DFT results

gas-phase reaction Sb(OEt)3 → Sb(OH)(OEt)2 + C2H4 | PBE0-D3(BJ) (remark: not checked against measurements) | one-step activation enthalpy at 298 K 246.6 kJ mol⁻¹ | single-step entropy of the transition state relative to the reactants at 298 K and 1 bar -4 J/(mol K)
homogeneous gas reaction Al(CH3)2Cl + H → Al(CH3)2 + HCl (abstraction by H) | ωB97M-V//ωB97X-D3(BJ) (remark: this method missed its lab check on activation energies; the saddle lies below the separated products) | activation enthalpy ΔH‡ at 298 K for the doublet pathway from isolated reactants 81.2 kJ mol⁻¹
gas-phase reaction In(iPr)3 → InH(iPr)2 + propene | ωB97M-V//PBE0-D3(BJ) (remark: not checked against measurements) | one-step activation enthalpy at 298 K 138.8 kJ mol⁻¹ | GTS − G_reactants at 298 K and 1 bar, single step 147 kJ mol⁻¹ | GTS − G_reactants at 500 K and 1 bar, single step 152 kJ mol⁻¹ | GTS − G_reactants at 700 K and 1 bar, single step 156 kJ mol⁻¹
gas-phase reaction between RuO4 and H2O yielding the addition product RuO3(OH)2 | r2SCAN-D4//ωB97X-D3(BJ) (remark: not checked against measurements) | enthalpy of the singlet transition state relative to the separated reactants at 298 K 106.8 kJ mol⁻¹
bimolecular gas-phase exchange GeCl4 + Zn(C2H5)2 → GeCl3CH2CH3 + Zn(C2H5)Cl | ωB97M-V//ωB97X-D3(BJ) (remark: not checked against measurements) | enthalpy of the singlet transition state relative to the separated reactants at 298 K 61.8 kJ mol⁻¹
the gas-phase ligand exchange MoH2Cp2 + Al(C2H5)3 → MoH(C2H5)Cp2 + AlH(C2H5)2 | ωB97M-V//ωB97X-D3(BJ) (remark: not checked against measurements) | enthalpy of the singlet transition state relative to the separated reactants at 298 K 138.5 kJ mol⁻¹
the gas-phase reaction SiHMe(OEt)2 + H2O → SiH(OH)(OEt)2 + CH4 | ωB97M-V//PBE0-D3(BJ) (remark: not checked against measurements; the barrier from the reactants' complex may be much higher) | Δ‡H (one step, 298 K, from separated reactants) 162.6 kJ mol⁻¹ | ΔG^‡ at 298 K, 1 bar for one step, referenced to isolated reactants 215 kJ mol⁻¹ | ΔG^‡ at 500 K, 1 bar for one step, referenced to isolated reactants 251 kJ mol⁻¹ | ΔG^‡ at 700 K, 1 bar for one step, referenced to isolated reactants 286 kJ mol⁻¹
the gas-phase reaction Hf(CH3)2Cp2 + Si(OH)(NH2)3 → Hf(OSi(NH2)3)(CH3)2Cp + CpH, second reactant: a molecular model of a silanol on nitride; surface modeled: silicon nitride | ωB97M-V//ωB97X-D3(BJ) (remark: not checked against measurements; part of the path wasn't followed, so the barrier may be higher) | enthalpy of the singlet transition state relative to the separated reactants at 298 K 62.2 kJ mol⁻¹
gas-phase conversion of WOCl4 to WO(HCOO)Cl3 via protonolysis by HCOOH with release of HCl | PW6B95-D3(BJ)//ωB97X-D3(BJ) (remark: the same calculation in ωB97M-V missed its lab check on activation energies; the saddle lies below the separated products) | enthalpy of the singlet transition state relative to the separated reactants at 298 K -6.5 kJ mol⁻¹
gas-phase reaction cyclo[CHCHCHCHCHCHCHCH] → cyclo[CCHCHCCHCHCHCH] + H2 | rev-vdW-DF2//PBE0-D3(BJ) (remark: the same calculation in ωB97M-V missed its lab check on main-group barriers) | ΔH‡(298 K), single step 408.9 kJ mol⁻¹
the gas-phase reaction Ge(NEt2)4 + NH3 → Ge(NH2)(NEt2)3 + HNEt2 | ωB97M-V//PBE0-D3(BJ) (remark: not checked against measurements; the barrier from the reactants' complex may be much higher) | Δ‡H (one step, 298 K, from separated reactants) 144.4 kJ mol⁻¹ | ΔG^‡ at 298 K, 1 bar for one step, referenced to isolated reactants 196 kJ mol⁻¹ | ΔG^‡ at 500 K, 1 bar for one step, referenced to isolated reactants 230 kJ mol⁻¹ | ΔG^‡ at 700 K, 1 bar for one step, referenced to isolated reactants 262 kJ mol⁻¹
the gas-phase reaction AlH2Br → AlBr + H2 | rev-vdW-DF2//PBE0-D3(BJ) (remark: the same calculation in ωB97M-V missed its lab check on main-group barriers) | ΔH‡(298 K), single step 275.4 kJ mol⁻¹
gas-phase reaction Al(CH3CH(CH3)O)(CH3)2 → AlH(CH3)2 + CH3C(CH3)O | optB88-vdW//PBE0-D3(BJ) (remark: the same calculation in ωB97M-V missed its lab check on main-group barriers; the saddle lies below the separated products) | ΔH‡(298 K), single step 119.0 kJ mol⁻¹
gas-phase reaction InMe2(NHEt) → InMe2(NH2) + C2H4 | r2SCAN-D4//PBE0-D3(BJ) (remark: not checked against measurements) | one-step activation enthalpy at 298 K 246.7 kJ mol⁻¹
gas-phase reaction HfCp(OtBu)3 → HfCp(OH)(OtBu)2 + Me2C=CH2 | PBE0-D3(BJ) (remark: not checked against measurements) | one-step activation enthalpy at 298 K 242.2 kJ mol⁻¹ | single-step entropy of the transition state relative to the reactants at 298 K and 1 bar -15 J/(mol K)
gas-phase reaction Nb(NtBu)(NEt2)3 + NH3 → Nb(NtBu)(NH2)(NEt2)2 + HNEt2 | r2SCAN-D4//PBE0-D3(BJ) (remark: not checked against measurements; the barrier from the reactants' complex may be much higher) | Δ‡H (one step, 298 K, from separated reactants) 24.8 kJ mol⁻¹